crystal & space group & system & functional & remark & volume per atom [Å³/atom] \\
\hline
CaZnIn & C2/m & - & r2SCAN+SOC & - & 23.7 \\
CuScBiCrO$_6$ & Cm & - & PBEsol & doubtful & 11.3 \\
CdPd5As & P4/mmm & - & OFR2 & - & 15.9 \\
Cs2AuAs & Cmcm & - & PBEsol & - & 35.0 \\
WPdNi2 & I-4m2 & - & LDA & - & 12.3 \\
LaHf2Zn3In6 & C2/m & - & HSE06 & - & 21.6 \\
Ba$_2$CaPbS$_4$ & P2/m & - & optPBE-vdW & - & 29.2 \\
V2RhPt & P4/mmm & - & PBEsol & - & 13.5 \\
Cd$_2$Hg$_2$ZnS$_5$ & R3m & - & PET-OMAD-S (machine-learned potential) & - & 23.8 \\
BaRhAl4Si2 & P4/mmm & - & HSE06 & - & 18.9 \\
MnCoNiTl & F-43m & - & PBEsol & - & 13.5 \\
LaAgSn & P63mc & - & PBEsol & - & 25.6 \\
Y$_2$HfO$_3$ & I4/mmm & - & rMS-RPBEl & - & 13.5 \\
MgLaCu$_2$ & Fm-3m & - & LDA & - & 18.9 \\
Hf$_3$CuAl$_3$Si$_2$ & P-62m & - & PBEsol & - & 15.9 \\
Mg2Ga3AlO8 & R3m & -2.25% biaxial strain in the (0001) plane & PBEsol & - & 9.8 \\